Calculated properties

| crystal | symmetry | case | method | remark | result |
|---|---|---|---|---|---|
| amorphous In-Ga-Zn-O (In:Ga:Zn = 2:1:1) | - | O atom (bonded to 2 In, 1 Ga and 1 Zn; 3.27 Å from the defect) at an O vacancy holding two H (charge +2; as one H on metal and a hydroxyl; the missing O was bonded to 1 In, 1 Ga and 2 Zn; nearest metals In at 1.8 Å, Zn at 2.0 Å, Zn at 2.2 Å, Ga at 2.4 Å and Zn at 3.6 Å) | r²SCAN | not checked against measurements; a learned potential made the glass; without the cell's charged background, about 0.2 eV higher per unit of positive charge; with the core hole its sign may differ | O 1s BE shift (initial state only) vs. mean O BE of the defect-free film 0.49 eV; initial-state ΔBE(O 1s) vs. the same atom without the defect -0.06 eV |
| IGZO | No. 10 | nitrogen interstitial (N_i), Ga and Zn ordered in rows, charge +2, C1 symmetry | PBEsol at r2SCAN's lattice | further local modes may be missing | average distance between the defect N atom and 2 neighboring O atoms 1.353 Å |
| second intermediate in the aqueous cleavage of the Si-N bond of Si(NH2)2(OH)-NHSiH3 (a cluster model of silicon nitride) by H3PO4 with H3O⁺ | - | 3 further explicit waters, etchant at 1 mol/L, its parts already together, associative path; at this point: adduct | ωB97M-V/SMD//B3LYP-D4 | - | Si-N Wiberg bond order (bond to the leaving group) 0.48; intrinsic atomic orbital partial charge on the central silicon atom 1.83 e; IAO charge on the leaving N -0.93 e |
| HCl* + O* -> OH* + Cl* step on the Co(0001) slab | - | - | RPBE//rev-vdW-DF2 | the path may rise further; only an estimate, as no saddle converged | barrier height from the separately adsorbed reactants 0.24 eV |
| hydrogenated amorphous silicon carbon nitride (SiCN:H) with 21 at.% H (model composition Si46N32C26H28) | - | one CO2 molecule, at one cell's lowest site, centred 2.24 Å from the nearest atom of the undisturbed glass, closest contact O to H 2.27 Å | r2SCAN+rVV10 | not checked against measurements; the glass is a bond-switching model; bonds of the glass change; for the intact gas, which may also react with the glass; counted from a lower form of the glass | incorporation energy E_inc (free-gas reference, negative means bound) -0.45 eV; zero-point energy (ZPE) contribution to the energy of solution 0.02 eV |
| direct conversion of solid Mo2(O2CCF3)4 into Mo2(O2CCF3)4 vapor | - | molecular crystal, space group P-1, 1 formula unit per primitive cell | rev-vdW-DF2 | this method missed its lab check on differences between like compounds; this functional's sublimation energies depend on the pseudopotentials | sublimation energy at 0 K without ZPE 125.3 kJ mol⁻¹; Δ_subH at 298 K 118.8 kJ mol⁻¹; energy required to separate the crystal into isolated molecules frozen at their crystal geometry 132.1 kJ mol⁻¹; energy change on relaxing an isolated molecule from its crystal geometry -6.9 kJ mol⁻¹ |
| free pair of neutral lanthanum and gold atoms | - | lowest electronic state found, head-on collision, by centre-of-mass energy | scalar-relativistic ωB97M-V | not checked against measurements | distance of closest approach r0 at E = 1000 eV 0.779 Å; distance of closest approach r0 at E = 3000 eV 0.575 Å |
| a-HfO2 with a surface OH coverage of 6.7 per nm² | - | reaction [C6H6N]* + MoCl5 → Cl* + [C6H6N]MoCl4 at a full inhibitor layer of aniline (bound by aniline + OH* → C6H6N* + H2O; 4.2 per nm²), 1.19 nm² cell | optB88-vdW//r2SCAN+rVV10 | not checked against measurements; one patch of a glass that a learned potential made; the separated products may be too high | overall reaction energy, separated reactants to separated products -0.86 eV |
| gas-phase oxidative addition MoCp(CO)(NO) + SiH2Cl2 → MoH(SiHCl2)Cp(CO)(NO) | - | - | PBE0-D3(BJ)//ωB97X-D3(BJ) (ωB97X-V for some structures) | the same calculation in ωB97M-V missed its lab check on transition metals' reaction enthalpies; the bond is only partly broken in the product | enthalpy of reaction at 298 K -183.0 kJ mol⁻¹ |
| amorphous SiO2 surface at a coverage of 4.1 OH per nm² | - | C atom (in a molecule with no bond to the surface; bonded to 3 H and C) of intact adsorbed BuOH, coverage 0.69 per nm² | r2SCAN ΔSCF on r2SCAN+rVV10 geometries | not checked against measurements; one small patch, and a learned potential made the glass; the surface is metastable, as it has a lower form | core-level C 1s binding-energy shift (relative to C bonded to 3 H and C in gaseous BuOH) -0.99 eV; initial-state part of the C 1s shift (relative to C bonded to 3 H and C in gaseous BuOH) -0.06 eV; final-state (screening) part of the C 1s shift (relative to C bonded to 3 H and C in gaseous BuOH) -0.93 eV |
| amorphous In-Ga-Zn-O (In:Ga:Zn = 3:1:1) | - | Ga atom (bonded to 5 O; 2.34 Å from the defect) at an O vacancy holding two H (charge +2; as one H on metal and a hydroxyl; the missing O was bonded to 1 In and 3 Zn; nearest metals In at 2.0 Å, Zn at 2.1 Å, Zn at 2.3 Å, Zn at 2.8 Å and Zn at 3.1 Å) | r²SCAN | not checked against measurements; a learned potential made the glass; without the cell's charged background, about 0.2 eV higher per unit of positive charge; with the core hole its sign may differ | Ga 1s BE shift (initial state only) vs. mean Ga BE of the defect-free film -0.34 eV; initial-state ΔBE(Ga 1s) vs. the same atom without the defect 0.28 eV |
| 3C-SiC (F-43m) with As on 6.25% of the C sites (3.0×10²¹ cm⁻³) | - | periodic array of neutral dopants, at the undoped r2SCAN lattice, no spin-orbit coupling | LAK on r2SCAN geometries | not checked against measurements | relative band velocity at EF (doped/undoped, with the dopant-array band-folding correction) 1.05; spectral weight of the band crossing EF after unfolding 76 %; As-projected weight of the band at EF 5.1 %; fraction of the band on the replaced host atom prior to doping, at the Fermi surface 1.4 % |
| bare Ir(111) slab | - | Co atom (bonded to 7 C, and to 2 Ir of the surface) of intact adsorbed CoCp(CO)2, coverage 0.98 per nm² | PBEsol ΔSCF on r2SCAN+rVV10 geometries | its lab check passed, but had no case like this; partly dissociated, with a bond stretched by over 18%; its calibration, in a metal, may not carry over; at best metastable, as a reacted form is lower; less sure for a transition metal in a compound | Co 2p3/2 core-level binding energy relative to EF (calibrated against one experimental peak) 778.90 eV |
| free pair of neutral silicon and technetium atoms | - | lowest electronic state found, head-on collision, by centre-of-mass energy | scalar-relativistic r2SCAN | not checked against measurements | distance of closest approach r0 at E = 300 eV 0.761 Å; distance of closest approach r0 at E = 1000 eV 0.522 Å; distance of closest approach r0 at E = 3000 eV 0.3518 Å |
| CF2 adsorbed on germanium (100)-(2×1) terminated with one Cl per dimer atom | - | coverage 0.78 per nm², reacted: its C on 2 Ge, inserted into a surface bond, and in the surface 1 Ge-Ge bond opened | ωB97M-V//r2SCAN+rVV10 | not checked against measurements; other products may be lower | E_ads for reactive adsorption from the gas phase (negative if exothermic) -1.86 eV |
| aqueous conversion of [Bi(C6H5N3)(OH)(H2O)6]²⁺ (distorted dodecahedral, singlet, ligand bound by 1 ring N, protonated at ring N) to [Bi(C6H5N3)(OH)(H2O)4]²⁺ (pentagonal pyramidal, singlet, ligand bound by 1 ring N, protonated at ring N) | - | balanced by liquid water; ligand, in any protonation state: benzotriazole | LC-ωPBE-D3(BJ)/SMD//B3LYP-D4 with no outer waters | not checked against measurements | standard Gibbs free energy change at 25 °C -27.8 kJ mol⁻¹ |
| clean molybdenum (110) surface | - | reaction MoCl3* → MoCl2* + Cl* (further dissociation; following MoCl5 → MoCl4* + Cl* and then MoCl4* → MoCl3* + Cl*; the grafted Mo is bonded to three Mo of the surface), 1.12 nm² cell | r2SCAN+rVV10 | not checked against measurements | forward reaction barrier, Ea,fwd 0.04 eV; reverse barrier 0.60 eV |
| Si(100)-(2×1):H with one H per dimer atom | - | reaction RuO4 → RuO3* + O* (with further changes of bonds, opening one of the surface's Si-Si bonds, with one of its O inserted into a bond of the surface), 1.18 nm² cell, gas at 10 Pa | transition-state theory on rev-vdW-DF2//r2SCAN+rVV10 | this method missed its lab check on sticking probabilities; a higher saddle may lie on the way; a lower, reacted state exists; a spin crossing wasn't calculated; a structure isn't fully relaxed; an unconfirmed saddle; other bonds change too; the path was followed in a higher electronic state; with estimated vibrations | log10 of the backward rate constant (s⁻¹) at 250 °C 11.3; decadic logarithm of the reaction probability per incident molecule at 250 °C 0.0 |
| an extra Co atom in amorphous SiOCN with 11% H | - | charge 0, mean over cells | r2SCAN+rVV10 on r2SCAN geometries | not checked against measurements; the glass is a bond-switching model; a lower path may be missing | energy barrier to migrate 10 Å from the most stable site 2.40 eV |
| O vacancy near the SiO2/4H-SiC(11-20) interface | - | 2.0 Å into the amorphous SiO2 from interface 1, at a site bonded to 2 Si, Fermi level at the VBM of 4H-SiC, against O2 molecules | r²SCAN | one site in one model; not checked against measurements | ΔEf, charge state +2 6.37 eV; ΔEf, charge state +1 5.95 eV; ΔEf, charge state 0 5.64 eV |
| gas-phase reaction TaCp(CO)4 → Ta(CO)4 + Cp | - | - | ωB97M-V//PBE0-D3(BJ) | not checked against measurements | reaction enthalpy at 298 K 525.0 kJ mol⁻¹ |
| layered hexagonal (held flat) Al0.67Sc0.33N with P on 8.33% of the anion sites | - | stress-free, one quasi-random Al32Sc16P4N44 cell | HSE06 on r2SCAN+rVV10 geometries | not checked against measurements | relative energy (wurtzite phase = 0) 192.9 meV per formula unit |
| one Au atom on free-standing pristine monolayer 1H-WSe2, at 2% biaxial tension | - | where it lands, in a periodic sheet of 81 atoms | r2SCAN+rVV10 | - | energy of the highest occupied state referenced to the atom-side vacuum level -5.05 eV; LUMO energy relative to the vacuum level on the atom's side -4.49 eV |
| adsorbate-free Cu(100) surface | - | ordered monolayer of the thiol C11H24S (R-SH → RS* + ½ H2, R = undecyl), 5.26 molecules per nm², 2 per cell | BEEF-vdW on rev-vdW-DF2 geometries | not checked against measurements; without the metal adatoms that real thiolates bind | grafting energy per molecule from the vapour onto the ungrafted surface (favourable when negative) -1.74 eV |
| Rh-site W at the [1-10] symmetric tilt Σ3 (112) grain boundary in CsCl-type RhAl | - | one solute atom per 0.87 nm² | r²SCAN | not checked against measurements | Rice-Wang change in cleavage work per impurity atom (negative when embrittling), impurity at its minimum-energy site on either cleaved surface 0.82 eV; change in work of separation per unit area (solute at its most stable site on either fracture surface) 0.15 J m-2; segregation energy at the free surface for the solute in its preferred site on either fracture surface, zero at a substitutional site in bulk RhAl (negative = segregates) 0.30 eV |
| fluorinated α-Al2O3(0001), with 5.1 terminal F and 5.1 bridging F per nm² | - | etch step *AlF2 + HF(g) → *AlF2-F + H (on 1 O) (HF splitting its H-F bond), 1.37 nm² cell | r2SCAN+rVV10 | not checked against measurements; other bonds change too | energy of the same dissociation (from the separated reactants to its lowest product found, which may be bonded otherwise than in the equation) -0.79 eV |
| zb-AlN:Cr with Cr on 8.33% of cation sites | - | stress-free, one quasi-random Al44Cr4N48 cell | DFT-LDA | not checked against measurements | relative energy (wurtzite phase = 0) 15.9 meV per formula unit |
| SiO2 glass with six Si atoms per OH group (represented by Si36O75H6) | - | one Kr atom, at one cell's lowest site, centred 3.53 Å from the nearest atom of the undisturbed glass, closest contact Kr to O 3.55 Å | r2SCAN on r2SCAN+rVV10 geometries | not checked against measurements; the glass is a bond-switching model | incorporation energy E_inc (free-gas reference, negative means bound) -0.11 eV |
| GaN:In (33.3 cat%), layered hexagonal structure with the layers fixed flat | - | stress-free, one quasi-random Ga32In16N48 cell | DFT-LDA | the same calculation in HSE06 missed its lab check | computed band gap (counting any defect levels) 0.98 eV |
| clean p(2×2)-reconstructed Si0.5Ge0.5(100) surface with asymmetric dimers | - | reaction SiH2Cl2 → SiH2Cl* + Cl*, 1.22 nm² cell | r2SCAN+rVV10 | this method missed its lab check on barriers; a lower path may exist; a lower, reacted state exists; one random arrangement of the alloy | activation barrier from the adsorbed state 0.16 eV |
| gaseous NbH2 | - | name: niobium dihydride | ωB97M-V//ωB97X-D3(BJ) | not a one-electron transition, so may not be a spectrum's first strong band | Nb 4d contribution to the orbital from which the electron is removed in vertical ionisation 56 %; Nb 5s contribution to the orbital from which the electron is removed in vertical ionisation 38 %; ionized-orbital character not attributable to occupied free-atom shells (vertical ionization) 4 %; hole-orbital RMS radius (vertical ionisation) 1.6 Å |
| product adduct in the gas-phase ligand-exchange reaction of MoOF4 with SiH(CH3)3 to give MoH(O)F3 and SiF(CH3)3 | - | singlet | PBE0-D3(BJ)//ωB97X-D3(BJ) | not checked against measurements | relative enthalpy ΔH at 298 K (isolated reactants taken as zero) -72.1 kJ mol⁻¹ |